Calculated properties

crystal & space group & system & theory & remark & result \\
\hline
PtTiNb2S8 & #156 & P = 3 GPa & r²SCAN+D3(BJ) & - & lattice parameter a 3.393 Å; lattice parameter c 21.79 Å; mass per unit volume 5.238 g/cm³; avg. NN distance rNN 2.425 Å; shortest S–neighbor distance in the first coordination shell 2.351 Å; maximum first-shell bond length around sulfur 2.471 Å \\
AgAlGeS4 & I-4 & - & GGA-PBEsol & doubtful: it relaxed to a cell whose proportions differ from the given one's by over 8% & mean atomic volume 22 Å^3/atom \\
CaAgCl6 & #166 & constrained to the BaAgCl6 lattice & DFT-LDA & - & calculated electronic band gap 0.0 eV \\
Nb5Mn4Co & #123 & - & PBEsol+DMFT & - & maximum long-time d-shell magnetic moment in the paramagnetic phase 0.825 Bohr magnetons; max. d-shell μ_inst 1.830 Bohr magnetons; quasiparticle mass enhancement 1/Z 1.902 \\
In2AlP2As & #156 & - & DFT-LDA & - & mean atomic volume 24 Å^3/atom \\
Pb3HgTe4 & P4/mmm & - & HSE & - & calculated electronic band gap 0.0 eV \\
Mo2Ti3Hf2N7 & #160 & - & r²SCAN & - & D(E) averaged from about 0.4 eV below to about 0.4 eV above EF 0.456 states/eV per atom \\
PbAs & #12 & - & PET-OMat-S (machine-learned potential) & doubtful: it includes the strain energy of another functional's geometry & enthalpy of formation 0.0 eV atom⁻¹ \\
V2RuPt & #65 & - & GGA-PBEsol & - & enthalpy of formation -0.4 eV atom⁻¹ \\
Co3Al4 & #139 & - & r²SCAN & - & total magnetic moment per atom 0.5 μB per atom \\
HfSiC2 & Pmm2 & - & DFT-LDA & - & D(E) averaged from about 0.2 eV below to about 0.2 eV above EF 0.377 states/eV per atom \\
Hf5Sb4 & #193 & - & HSE & - & mean atomic volume 22 Å^3/atom \\
Y6PbGe3Si4 & #1 & under biaxial strain of -4.5% in the (001) plane & MACE-MPA-0 (machine-learned potential) & - & E(ε) − E(0) 43.54 meV per atom; ⟨σ∥⟩ (tension positive) -7.194 GPa \\
Y2ZnIn & #38 & - & HSE12 & doubtful: it includes the strain energy of another functional's geometry & energy per atom referenced to the P4/mmm structure 50.62 meV per atom \\
La2MnCo3As4 & #115 & - & SevenNet-0 (machine-learned potential) & - & enthalpy of formation -0.8 eV atom⁻¹ \\
Co7Rh & #139 & - & r²SCAN & - & calculated electronic band gap 0.0 eV \\
Ga3Se2S & #156 & P = 4 GPa & rev-vdW-DF2 & - & mean atomic volume 22 Å^3/atom \\
UCo2Ni2Sn & Imm2 & +2.4% biaxial strain in the (100) plane & PET-OMat-S (machine-learned potential) & - & mean atomic volume 15 Å^3/atom \\
ordered Si0.5Ge0.5 & #51 & - & r²SCAN & - & Debye temperature (elastic) 474.5 K \\
Ba2PtNi3 & R-3m & - & r²SCAN+SOC & - & mean atomic volume 19 Å^3/atom \\
C26H16S2 & #14 & - & vdW-DF2 & doubtful: it includes the strain energy of another functional's geometry & enthalpy of formation 0.0 eV atom⁻¹ \\
C18H8N4Te2 & #12 & P = 1 GPa & HSE06+D3(BJ) & - & calculated electronic band gap 0.0 eV \\
Ca3FeRuO8 & #160 & - & GGA-PBEsol & doubtful & enthalpy of formation -1.9 eV atom⁻¹ \\
CaTi2O5 & P-1 & - & rigid-ion Morse (force field) & without LO-TO splitting & highest optical phonon frequency at Γ 863 cm⁻¹ \\